First-principles data

At the HSE06+D3(BJ) level, ZrPt2SSe5 (space group P3m1) (+2.25% uniaxial strain along [0001]) shows a density of states within about 0.2 eV of the Fermi level of 0.089 states/eV per atom, an energy relative to the unstrained cell of 1.439 meV/atom and a uniaxial stress, positive in tension of 0.994 GPa.
At the DFT-LDA level, PdCu$_{2}$ (space group I4/mmm, no. 139) shows a volume of 12.0 Å³ per atom.
At the MS-PBEl level, CsMgSbBr6 (space group P312) shows a volume of 42.5 Å³ per atom.
According to r2SCAN meta-GGA, KAcSeTe (space group R3m, no. 160) has a hole mass (harmonic mean over directions) of 0.622 m_e.
At the PET-MAD-S 1.6 (machine-learned potential) level, LaCoPoO$_{6}$ (space group P312, no. 149) (remark: without LO-TO splitting) shows a top optical phonon of 648 cm⁻¹.
According to r2SCAN meta-GGA, Cu$_{3}$Sc$_{3}$SiSe$_{8}$ (space group P-4, no. 81) (-1.2% equibiaxial strain in (001)) has an energy relative to the unstrained cell of 0.674 meV/atom and a mean in-plane stress, positive in tension of -0.370 GPa.
According to DFT-LDA, La$_{3}$YNi$_{4}$ (space group Cm, no. 8) (remark: doubtful: it includes the strain energy of another functional's geometry) has an energy of mixing from LaNi and YNi in the Cmcm structure of 8.867 meV/atom.
At the DFT (PBEsol) level, PbGe9 (space group R3m) shows a volume of 24.5 Å³ per atom.
At the DFT (PBEsol) level, Na$_{2}$SrCdCl$_{6}$ (space group Fm-3m, no. 225) shows a lowest optical phonon at the zone centre (negative if imaginary) of -94.87 cm⁻¹, a mean electronic relative permittivity of 2.734, a long-wavelength refractive index (mean over directions) of 1.653 and a birefringence (extraordinary less ordinary index) of 0.000.
At the r2SCAN meta-GGA level, Al$_{5}$Ga (space group C2, no. 5) shows a density of states within about 0.4 eV of the Fermi level of 0.198 states/eV per atom and a highest zone-centre vibration of the computed cell of 429.0 cm⁻¹.
At the DFT (PBEsol) level, LuZnNO (space group P4/mmm, no. 123) shows a bulk modulus of 173 GPa.
At the PBEsol+SOC level, YSc2Rh3Ni6 (space group C2/m) shows a net moment of 0.19 μB per atom.